{"compound": "HfSnZnN (hafnium tin zinc nitride)", "space_group": "Cmcm", "method": "SOGGA11", "average volume per atom [Å3/atom]": 18.9}
{"compound": "LiSb3O4Cl2", "space_group": "Amm2", "method": "GGA-PBEsol", "average volume per atom [Å3/atom]": 16.2}
{"compound": "CsRbIn₂O₂ (cesium rubidium indium oxide)", "space_group": "P1", "method": "r2SCAN meta-GGA", "average volume per atom [Å3/atom]": 26.8}
{"compound": "Ca₆SnSiO₂", "space_group": "P4/mmm", "method": "r2SCAN meta-GGA", "average volume per atom [Å3/atom]": 21.7}
{"compound": "ScNbO₄ (scandium niobium oxide)", "space_group": "C2/m", "method": "r2SCAN+rVV10", "average volume per atom [Å3/atom]": 13.6}
{"compound": "SnSi₂Ge₆C", "space_group": "Cm", "method": "MACE-MPA-0 (machine-learned potential)", "average volume per atom [Å3/atom]": 21.1}
{"compound": "Ba4SnS5", "space_group": "I4/m", "method": "r2SCAN meta-GGA", "average volume per atom [Å3/atom]": 31.5}
{"compound": "InAl₃PAs₃", "space_group": "R3m", "method": "PET-OMAD-S (machine-learned potential)", "average volume per atom [Å3/atom]": 23.5}
{"compound": "Cr-Ir-Rh compound Cr₁₂Ir₃Rh", "space_group": "Fm3̄", "method": "GGA-PBEsol", "average volume per atom [Å3/atom]": 12.1}
{"compound": "ZrNbIr10", "space_group": "C2/m", "method": "GGA-PBEsol", "average volume per atom [Å3/atom]": 14.7}
{"compound": "InAlGaBP₄", "space_group": "Pm", "method": "DFT-LDA", "average volume per atom [Å3/atom]": 18.8}
{"compound": "Ba₂InO₃Cl", "space_group": "P4/nmm", "method": "SevenNet-0 (machine-learned potential)", "average volume per atom [Å3/atom]": 20.1}
{"compound": "WCrO₄ (tungsten chromium oxide)", "space_group": "Cmmm", "method": "SevenNet-l3i5 (machine-learned potential)", "remark": "not the ground state; doubtful: it relaxed to a cell whose proportions differ from the given one's by over 8%", "average volume per atom [Å3/atom]": 11.3}
{"compound": "Cd₂Hg₃S₂Te₃", "space_group": "R3m", "method": "SevenNet-0 (machine-learned potential)", "average volume per atom [Å3/atom]": 32.4}
{"compound": "EuRh2Ge2", "space_group": "I4/mmm", "method": "MACE-MPA-0 (machine-learned potential)", "average volume per atom [Å3/atom]": 18.8}
{"compound": "ScNbN₂ (scandium niobium nitride)", "space_group": "P6₃/mmc", "method": "MACE-MPA-0 (machine-learned potential)", "average volume per atom [Å3/atom]": 11.0}
{"compound": "CsPdTe", "space_group": "C2/m", "method": "GGA-PBEsol", "average volume per atom [Å3/atom]": 34.5}
{"compound": "Ta-Pt-Ni compound TaPt₂Ni", "space_group": "F222", "method": "MACE-MPA-0 (machine-learned potential)", "average volume per atom [Å3/atom]": 14.9}
{"compound": "Co-Ni-Pd compound Co₄NiPd₃", "space_group": "P6̄m2", "method": "PET-OMat-S (machine-learned potential)", "average volume per atom [Å3/atom]": 12.7}
{"compound": "YScC₃N₆", "space_group": "Cm", "method": "OFR2", "average volume per atom [Å3/atom]": 11.7}
{"compound": "Ag₁₀Te₄SeS", "space_group": "C2", "method": "PET-OMAD-S (machine-learned potential)", "average volume per atom [Å3/atom]": 24.5}
{"compound": "Sc-Pt-Ni compound Sc₅PtNi₄", "space_group": "P4/mmm", "method": "r2SCAN meta-GGA", "average volume per atom [Å3/atom]": 16.0}
{"compound": "Co-Zn compound CoZn₈", "space_group": "P6̄2m", "method": "PET-OMat-S (machine-learned potential)", "average volume per atom [Å3/atom]": 14.4}
{"compound": "Y-Sc-Au-Ag compound YScAuAg", "space_group": "F4̄3m", "method": "r2SCAN meta-GGA", "average volume per atom [Å3/atom]": 21.5}
{"compound": "Rb₂Na₂Cu₂SbP", "space_group": "Pm", "method": "HSE06 hybrid DFT", "average volume per atom [Å3/atom]": 27.1}
{"compound": "W-Ni compound WNi₂", "space_group": "P6/mmm", "method": "GGA-PBEsol", "average volume per atom [Å3/atom]": 12.0}
{"compound": "Cr-Fe compound Cr₂Fe", "space_group": "Fmmm", "method": "GGA-PBEsol", "average volume per atom [Å3/atom]": 11.0}
{"compound": "NaAgAl₂Se₄ (sodium silver aluminum selenide)", "space_group": "I4̄", "method": "MACE-MPA-0+D3(BJ) (machine-learned potential)", "average volume per atom [Å3/atom]": 24.9}
{"compound": "Rb₂KCoH₆ (rubidium potassium cobalt hydride)", "space_group": "Fm3̄m", "method": "GGA-PBEsol", "average volume per atom [Å3/atom]": 14.3}
{"compound": "CdHgGeTe4", "space_group": "C2", "method": "GGA-PBEsol", "average volume per atom [Å3/atom]": 33.6}
{"compound": "V-W-Mo-Ru compound VWMoRu", "space_group": "F4̄3m", "method": "r2SCAN meta-GGA", "average volume per atom [Å3/atom]": 14.6}
{"compound": "Mg₂Zn₄InGa₃O₁₂", "space_group": "Pm", "method": "MACE-MPA-0+D3(BJ) (machine-learned potential)", "average volume per atom [Å3/atom]": 11.8}